* Mg1 Si1 (P$\bar{1}$, triclinic), (010)-oriented surface, slab thickness = 17.3 Å: PBEsol surface energy γ 0.8 J m⁻²
* Ag5 I2 P1 S4 (Amm2, orthorhombic): PET-MAD-S 1.6 (machine-learned potential) volume per atom 24 A^3/atom
* ordered In$_{0.5}$Al$_{0.5}$P (Pmc2$_1$, orthorhombic): PBEsol lattice parameter a 3.996 Å, lattice constant b 6.924 Å, lattice parameter c 6.575 Å, density 3.719 g/cm^3, ⟨d$_{NN}$⟩ 2.408 Å, minimum interatomic distance 2.361 Å
* C1 N2 Nb2 V1 (P$\bar{6}$m2, hexagonal), vanadium-site Bi, 1/4 substitution: SCAN (remark: doubtful: it includes the strain energy of another functional's geometry) ΔE$_{sub}$ 7.5 eV
* O2 Si1 (Pna2$_1$, orthorhombic), (100)-oriented surface, slab thickness = 10.2 Å: PBE+D3(BJ) (remark: doubtful: it includes the strain energy of another functional's geometry) surface energy γ 2.1 J m⁻²; vs measured: O2 Si1 (amorphous): mean surface energy = 0.259 J/m² (296 K, surface in air, HF solution calorimetry)
* ordered Cd$_{0.5}$Zn$_{0.5}$Te (P3m1, trigonal): PBE lattice parameter a 4.510 Å, lattice parameter c 14.92 Å, density 5.473 g/cm^3, ⟨d$_{NN}$⟩ 2.742 Å, minimum interatomic distance 2.680 Å
* Br1 Mo1 Te4 (P$\bar{1}$, triclinic): vdW-DF-cx theoretical band gap 0.7 eV
* GeSi2N4 (P21/m), (010) surface, 4.4 Å film: PET-OMat-S (machine-learned potential) surface energy γ 2.5 J m⁻²
* Bi1 Sb1 Te3 (C2/m, monoclinic), two-dimensional crystal, number of layers: 2: PBE+D3(BJ) energy of cleavage 0.5 J m⁻²
* Mo1 Re1 S6 W1 (Cm, monoclinic): optB88-vdW (remark: doubtful: it includes the strain energy of another functional's geometry) E$_f$ -0.9 eV atom⁻¹
* ordered HgS$_{0.5}$Se$_{0.5}$ (P3m1, trigonal), (11$\bar{2}$0)-oriented surface, slab thickness = 4.3 Å: PBE+D3(BJ) EA 3.9 eV
* Bi1 Na1 Se2 (R3m, rhombohedral): PET-OMat-S (machine-learned potential) E$_f$ -0.6 eV atom⁻¹